TiSnO₄ (010) (Cmmm)
functional: HSE06, as a correction to r2SCAN+rVV10
remark: the crystal distorts in a learned potential
ionisation energy by HSE06: 8.33 eV
electron affinity by HSE06 at the most stable face: 4.90 eV

RbErHgTe₃ (010) (Cmcm)
functional: HSE06, as a correction to r2SCAN+rVV10
remark: 4f levels left out
ionisation energy by HSE06: 3.19 eV
electron affinity by HSE06 at the most stable face: 1.60 eV

diaspore (AlO(OH)), (100) surface plane
functional: HSE06, as a correction to r2SCAN+rVV10
ionisation energy by HSE06: 7.72 eV
electron affinity by HSE06 at the most stable face: -0.02 eV

zinc-blende Ge₀.₅Si₀.₅ (210) (F4̄3m)
functional: HSE06, as a correction to r2SCAN+rVV10
ionisation energy by HSE06: 4.83 eV
electron affinity by HSE06: 3.77 eV

KAlTe₂ (110) (I4/mcm)
functional: HSE06, as a correction to r2SCAN+rVV10
remark: about 2.3 eV more on a face of like energy
ionisation energy by HSE06: 3.51 eV
electron affinity by HSE06 at the most stable face: 1.09 eV

In7GaSb8 (P-4m2), (100) surface
functional: HSE06, as a correction to r2SCAN+rVV10
ionisation energy by HSE06: 4.74 eV
electron affinity by HSE06 at the most stable face: 4.12 eV

SiSe (100) (Pnma)
functional: HSE06, as a correction to r2SCAN+rVV10
ionisation energy by HSE06: 4.57 eV
electron affinity by HSE06: 4.16 eV

SrPrCuSe₃ (101) (Pnma)
functional: HSE06, as a correction to r2SCAN+rVV10
remark: 4f levels left out
ionisation energy by HSE06: 6.12 eV
electron affinity by HSE06 at the most stable face: 4.33 eV

CuAu-ordered GaSb₀.₅As₀.₅ (100) (P4̄m2)
functional: HSE06, as a correction to r2SCAN+rVV10
remark: about 0.5 eV less on a face of like energy
ionisation energy by HSE06: 4.88 eV
electron affinity by HSE06 at the most stable face: 4.10 eV

ordered Ga₀.₅Al₀.₅N (101̄0) (P3m1)
functional: HSE06, as a correction to r2SCAN+rVV10
ionisation energy by HSE06: 6.48 eV
electron affinity by HSE06: 2.23 eV

CdAlSbTe (R3m), (11-20) surface
functional: HSE06, as a correction to r2SCAN+rVV10
ionisation energy by HSE06: 5.31 eV
electron affinity by HSE06 at the most stable face: 3.30 eV

Nd₂TeS₂ (0001) (P3̄m1)
functional: HSE06, as a correction to r2SCAN+rVV10
remark: about 0.8 eV less on a face of like energy; 4f levels left out
ionisation energy by HSE06: 6.18 eV
electron affinity by HSE06 at the most stable face: 3.85 eV

CdGeAsP (110) (I2₁2₁2₁)
functional: HSE06, as a correction to r2SCAN+rVV10
ionisation energy by HSE06: 5.33 eV
electron affinity by HSE06: 4.20 eV

Hg₃VO₂F₆ (0001) (R3̄m)
functional: HSE06, as a correction to r2SCAN+rVV10
ionisation energy by HSE06: 7.87 eV
electron affinity by HSE06 at the most stable face: 5.35 eV

CuGa3As2Te2 (Fmm2), (100) surface, against: water
functional: HSE06, as a correction to r2SCAN+rVV10
remark: from the mean of two faces 0.3 eV apart
ionisation energy by HSE06: 5.08 eV
electron affinity by HSE06: 3.88 eV

PrCrTeO₆ (101̄2) (P3̄1c)
functional: HSE06, as a correction to r2SCAN+rVV10
remark: 4f levels left out
ionisation energy by HSE06: 7.38 eV
electron affinity by HSE06 at the most stable face: 2.97 eV